Simulation summary

Al$_{5}$PdIr$_{4}$ in No. 123 by r²SCAN => colour CIELAB (a*) 3
full-Heusler MnCo$_{2}$Ge by r²SCAN => colour CIELAB (a*) -2
DyCoC2 in Amm2 by r²SCAN => colour CIELAB (a*) 4, colour CIELAB (b*) -7
AlAuV$_{2}$ in No. 139 by r²SCAN => colour CIELAB (a*) -1
Ir$_{3}$Mg$_{3}$Si$_{8}$ in No. 216 by r²SCAN => colour CIELAB (a*) 8
CuRhLa$_{2}$ in No. 11 by r²SCAN => colour CIELAB (b*) 1
YbNi2Si2 in I4/mmm by r²SCAN => colour CIELAB (a*) 4
GaCu$_{6}$Si in No. 187 by r²SCAN => colour CIELAB (a*) 9, colour CIELAB (b*) -6
Tl-1201 (CuBa$_{2}$TlO$_{5}$) by r²SCAN => colour CIELAB (b*) -4
Fe3Al2Si in P-3m1 by r²SCAN => colour CIELAB (a*) 4, colour CIELAB (C*) 9
AmOCl in No. 129 by r²SCAN => colour CIELAB (C*) 4
PtCo$_{2}$S$_{4}$ in No. 227 by r²SCAN => colour CIELAB (b*) 0.00
AgCu$_{7}$ in No. 65 by r²SCAN => colour CIELAB (a*) 0.00
cubic Laves phase Ir$_{2}$Yb by r²SCAN => colour CIELAB (L*) 87, colour CIELAB (a*) -1, colour CIELAB (b*) 1, colour CIELAB (C*) 1
TaUB$_{4}$ in No. 191 by r²SCAN => colour CIELAB (b*) 1
IrCo$_{4}$ in No. 87 by r²SCAN => colour CIELAB (b*) 3, colour CIELAB (C*) 3
PrCo₂Ge₂ in #139 by r²SCAN => colour CIELAB (C*) 4
PtFe$_{4}$ in No. 87 by r²SCAN => colour CIELAB (a*) 1, colour CIELAB (C*) 7
IrCo$_{7}$ in No. 225 by r²SCAN => colour CIELAB (b*) 3, colour CIELAB (C*) 3